DFT results

Calculations on the band of the N-C stretch of CH2 bonded to C and N (mixed with the N-C stretch of CH3 bonded to N; one mode per cell) at the reacting site before the step O-Hf(NEtMe)(OH)2* + H2O → O-Hf(OH)3* + HNEtMe (earlier: Hf(NEtMe)4 binds at O-H and loses NEtMe as HNEtMe, then H2O replaces the grafted group's NEtMe with OH, releasing HNEtMe (twice)) on α-cristobalite SiO2(101) with 4.9 single silanols per nm² (1.6 nm² cell) with PBEsol yield a ⟨d⟩ of the stretching bonds of 1.453 Å.
With rev-vdW-DF2, we obtain for the band of the antisymmetric C-H stretch of CH3 bonded to N (the 2nd highest in wavenumber of 3 such; 4 modes per cell) at the reacting site after the step N-H* + Hf(NMe2)4 → N-Hf(NMe2)3* + HNMe2 on amorphous Si3N4 with 4.3 NH2 and 4.3 NH per nm² (1.2 nm² cell) (remark: one small patch, and a learned potential made the glass; the product may have lower forms) a ⟨d⟩ of the stretching bonds of 1.105 Å.